Simulation summary

According to GGA-PBEsol, Ba2SrO3 (space group C2/m) (C2/m order) has an energy relative to the Immm ordering of -0.537 meV/atom.
At the HSE06 hybrid DFT level, Sn₂GeSe₃ (space group C2/c, monoclinic) (remark: doubtful: it includes the strain energy of another functional's geometry) shows an energy relative to the Immm ordering of 1.118 meV/atom.
According to OFR2, Ru₂CuAl₆ (space group C2/c, monoclinic) (remark: doubtful: it includes the strain energy of another functional's geometry) has an energy relative to the Immm ordering of -0.788 meV/atom.
According to sX-LDA, CaMg2CdTe3Se (space group Cmcm) (remark: doubtful: it includes the strain energy of another functional's geometry) has an energy relative to the Immm ordering of 0.488 meV/atom.
According to rev-vdW-DF2, Cd₂SnS₃ (space group C2/m, monoclinic) (C2/m configuration) (remark: doubtful: it includes the strain energy of another functional's geometry) has an energy relative to the Immm ordering of -10.17 meV/atom.
According to r2SCAN meta-GGA, CdSr₂O₃ (space group C2/m, monoclinic) has an energy relative to the Immm ordering of 5.538 meV/atom.
At the HSE06 hybrid DFT level, ordered Al₀.₅Ga₀.₅B₂ (space group Fmm2, orthorhombic) (remark: doubtful: it includes the strain energy of another functional's geometry) shows an energy relative to the Immm ordering of -3.871 meV/atom.
According to r2SCAN meta-GGA, VW₃O₈ (space group Pmmn, orthorhombic) (remark: doubtful: the cells may differ in a second way, such as a distortion that only some of them made, so their differences needn't come from the stated change) has an energy relative to the Immm ordering of 3.308 meV/atom.
According to PET-OMAD-S (machine-learned potential), HfV2C2 (space group Imm2) has an energy relative to the Immm ordering of 152.6 meV/atom.
At the r²SCAN-L level, La₆HfSc₂ (space group C2/m, monoclinic) (ordered, space group C2/m, 33% unlike pairs) (remark: doubtful: it includes the strain energy of another functional's geometry) shows an energy relative to the Immm ordering of -2.862 meV/atom.
At the DFT-LDA level, Na₂GaI₃ (space group C2/c, monoclinic) (remark: doubtful: it includes the strain energy of another functional's geometry) shows an energy relative to the Immm ordering of -0.474 meV/atom.
According to LAK, Al₃P₂As (space group C2/m, monoclinic) (C2/m configuration) (remark: doubtful: it includes the strain energy of another functional's geometry) has an energy relative to the Immm ordering of 1.221 meV/atom.
At the r2SCAN meta-GGA level, Cs₂YbBrCl₃ (space group Cmmm, orthorhombic) shows an energy relative to the Immm ordering of -33.14 meV/atom.